Computed values

With DFT (r2SCAN), we obtain for GeCr3MnO7 (space group P63) a maximum site-projected spin moment of 4.260 Bohr magnetons.